formula; symmetry; system; theory; remark; formation energy from the elements [eV per atom]
La3Li3Bi4; I-43d; -; SCAN+rVV10; -; -0.87
ordered InTe0.375Se0.375S0.25; -; nanosheet; r²SCAN; -; -0.59
AcLaTl2Te3Se; Pm; -; PBEsol; -; -1.14
Zr-Nb-Au compound ZrNb5Au2; P-4m2; -; OFR2; -; -0.17
K2RbAg3O6 (potassium rubidium silver oxide); P2/m; -; RPA@r2SCAN; -; -0.74
Cd3Hg2Se3S2; Cm; -; HSE06; -; -0.55
ZrNiGe (zirconium nickel germanide); P63mc; -; r2SCAN+rVV10; -; -0.85
HfZrTaTiO8; P2; -; optPBE-vdW; doubtful: it includes the strain energy of another functional's geometry; -3.38
Ti4NO; I41md; -; r²SCAN; -; -1.71
Ba2MgS2I2; I4/mmm; -; MS2; -; -2.02
SrRuO3 (strontium ruthenium oxide); P63/mmc; -; HSE06; doubtful: it includes the strain energy of another functional's geometry; -1.84
hexagonal YGaO3; P63cm; -; HSE06; -; -2.86
Nb2Co3Ge (niobium cobalt germanide); P63/mmc; -; PBEsol; -; -0.39
NbMn2S6 (niobium manganese sulfide); C2/m; -; LDA; doubtful: it includes the strain energy of another functional's geometry; -0.90
Ca2PtSi (calcium platinum silicide); P21/m; -; vdW-DF3-opt1; -; -0.81
VMoGe4 (vanadium molybdenum germanide); Cmme; -; PET-OMat-S (machine-learned potential); -; -0.13
La3CrAlS7 (lanthanum chromium aluminum sulfide); P63; -; N12; doubtful: it includes the strain energy of another functional's geometry; -1.62
BaSr2Si3O9; R3m; -; HSE06; -; -2.91
TaNb2WC4; R3m; -; HSE06; doubtful: it includes the strain energy of another functional's geometry; -0.46
Sc-Ru-Al compound Sc2Ru3Al; Cmmm; -; rev-vdW-DF2; doubtful: it includes the strain energy of another functional's geometry; -0.57
La2Y2LuP5 (lanthanum yttrium lutetium phosphide); C2/m; -; MACE-MPA-0 (machine-learned potential); -; -1.57
pyrochlore Sc2Si2O7; Fd-3m; -; LDA; doubtful: it includes the strain energy of another functional's geometry; -3.52
Co-Ni-Cu compound Co7NiCu4; P3m1; -; r2SCAN+rVV10; -; 0.05
ordered Ba0.5Sr0.5Au2; Immm; -; HSE06; doubtful: it includes the strain energy of another functional's geometry; -0.70
Y2NbVO8 (yttrium niobium vanadium oxide); I-4m2; -; HSE06; -; -3.24
Zr-Ti-Pt compound ZrTi4Pt; Cmmm; -; PBEsol; -; -0.35
LaPtAs (lanthanum platinum arsenide); P-6m2; -; r²SCAN; -; -1.49
Cs3Bi2Cl9 (cesium bismuth chloride); P321; -; LDA; doubtful: it includes the strain energy of another functional's geometry; -1.64
Tl2ReBr6 (thallium rhenium bromide); C2/m; nanosheet, 1 monolayer; SCAN; "not the ground state; doubtful: it includes the strain energy of another functional's geometry"; -0.74
Ir-Co-Ga compound Ir6CoGa5; Immm; -; MACE-MPA-0 (machine-learned potential); -; -0.31
ordered AlP0.25As0.5Sb0.25; I-4; -; SCAN; doubtful: it includes the strain energy of another functional's geometry; -0.51
Ta-Co compound Ta2Co3; Fdd2; -; HSE06; doubtful: it includes the strain energy of another functional's geometry; 0.21